## SnSiO4 (space group Pc)
PBE+D3(BJ)+SOC results
electron band mass: 0.59 m0

## ScBiAl2O6 (scandium bismuth aluminum oxide) (space group R3)
MACE-MPA-0 (machine-learned potential) results
minimum optical phonon frequency ω_min at the Γ point (imaginary modes negative): 113.8 cm⁻¹